Computed values

a bilayer of H-WSTe (S-W-Te from the bottom) on H-WSTe (Te-W-S from the bottom) in AbA AcA stacking, sites lettered from the bottom, anions in capitals; HSE06-D3(BJ) on r2SCAN+rVV10 geometries (remark: not checked against measurements; sensitive to the layer spacing, which this method didn't relax); ΔE relative to AbA BaB stacking: 128.15 meV per unit cell
bilayer of H-MoSTe (Te-Mo-S from the bottom) on H-MoSTe (S-Mo-Te from the bottom) with its upper layer shifted 1/6 of the cell's long diagonal from AbA AcA stacking, sites lettered from the bottom, anions in capitals, AbA BaB is at 1/3; r2SCAN+rVV10 (remark: not checked against measurements); ΔE relative to AbA BaB stacking: 50.27 meV per unit cell; vertical separation between the closest atomic planes of neighboring layers: 4.002 Å
bilayer of H-WSeTe (Se-W-Te from the bottom) on H-WSeTe (Te-W-Se from the bottom) midway between AbA BaB and AbA CbC stacking, registry given bottom first, anions in caps; optB86b-vdW (remark: not checked against measurements; sensitive to the choice of valence shells); ΔE relative to AbA BaB stacking: 22.10 meV per unit cell; vertical separation between the closest atomic planes of neighboring layers: 3.266 Å